formula	symmetry	functional	imaginary part of the interband dielectric function at 0.5 eV	imaginary part of the interband dielectric function at 0.75 eV	imaginary part of the interband dielectric function at 1 eV	imaginary part of the interband dielectric function at 1.25 eV	imaginary part of the interband dielectric function at 1.5 eV	imaginary part of the interband dielectric function at 2 eV
TiNbPdCu	No. 99	DFT (r2SCAN)	29	28	28	33	41	29
Sr₂Y₄Sb₃N₂	No. 139	r²SCAN+rVV10	5.6	6.5	4.8	4.5	5.5	6.0